formula	symmetry	system	functional	remark	Seebeck coefficient at room temperature and a carrier concentration of 1e+18 cm⁻³ [uV/K]	Seebeck coefficient at room temperature and a carrier concentration of 1e+19 cm⁻³ [uV/K]	Seebeck coefficient at room temperature and a carrier concentration of 1e+20 cm⁻³ [uV/K]	Seebeck coefficient at room temperature and a carrier concentration of 1e+21 cm⁻³ [uV/K]
ordered CdTe₀.₅Se₀.₅	I-42d	hole transport	r2SCAN + spin-orbit coupling	The undoped crystal's own electrons and holes change the coefficient by 10 μV/K or more up to 10¹⁸ per cm³ at 900 K, and the second set's often at heavier doping and lower temperature too. Those values hang on the gap, and on giving electrons and holes the same relaxation time. r2SCAN usually makes a gap too narrow. HSE06 gives these bands a gap of 1.27 eV	479	289	128	39
La₆Al₂SiS₁₄	P3	hole transport	HSE06 + spin-orbit coupling	-	496	302	137	33
CsCl-type IrAl	-	CB electrons	HSE06 + spin-orbit coupling	-	-3	-3	-3	-3
BaNbO₂N	P4mm	CB electrons	HSE06 + spin-orbit coupling	-	-496	-301	-131	-25